DFT results

We ran DFT (r2SCAN) on RaTiO3 in R3m and found that its ρ_calc is 7.68 g cm⁻³, its formation energy with respect to competing phases is -15 meV/atom and its E_coh per atom is 6.21 eV per atom.
We ran Boltzmann equation in PET-MAD, on a structure that the potential relaxed and DFT didn't on monocalcium gallate in Pnma (temperature: 300) and found that its isotropic average of the lattice thermal conductivity κ_l at room temperature from MLP-based BTE calculations is 7.55 W/mK, its κ_L along the highest-κ_L direction (BTE, MLIP, 300 K) is 10.83 W/mK, its Boltzmann-transport lattice thermal conductivity κ_l along the poorest-conducting direction at room temperature from a machine-learned force field is 5.24 W/mK, its max-to-min anisotropy ratio of the phonon thermal conductivity at room temperature from BTE calculations with a machine-learned force field is 2.07, its directionally averaged lattice thermal conductivity κ_L of the isotopically pure crystal at room temperature from the phonon BTE with an ML potential is 7.60 W/mK and its avg. phonon linewidth/frequency (300 K, BTE, ML potential) is 2.20 %.
When Li3OF in R-3c is calculated with DFT (r2SCAN), the calculated bandgap energy is 5.73 eV.
When a (100) slab of Y4Sb3O12(AsO4) in C2 is calculated with DFT (r2SCAN), the E_surf is 1.18 J/m².